Calculated properties

[r2SCAN+rVV10] TaN(100) (cubic, clean, distorted), surface Ta atom (bonded to 5 N, and to Cl of the adsorbate; 0.7 Å below the adsorbate-free surface's top heavy atom; one of 2 alike) beside intact adsorbed MoCl5, adsorbed at a surface density of 0.65 × 10¹⁴ per cm² (remark: the thin slab distorts; the surface is metastable, as it has a lower form; may be in another magnetic state): min. Ta-N bond distance = 2.15 Å, d_max(Ta–N) = 2.30 Å, surface–adsorbate Ta–Cl bond length = 2.46 Å